compound; symmetry; method; result; observed
Ag1 Ga2 Sr1 Zn1; I-4m2; GGA-PBEsol; "elastic modulus C33 91.38 GPa; elastic modulus C44 30.39 GPa; Drude ħω_p (rms average over x, y and z) 5.822 eV; bare in-plane plasma frequency ω_p,ab 5.480 eV; bare c-axis plasma frequency ω_p,c 6.450 eV; bulk resistivity × MFP, directional mean 11.74 10⁻¹⁶ Ω m²"; -
L12 Mn3Ge; Pm-3m; HSE12s; calculated bandgap energy 0.00 eV; Mn3Ge (phase not stated): band gap 0 eV (a metal, no gap)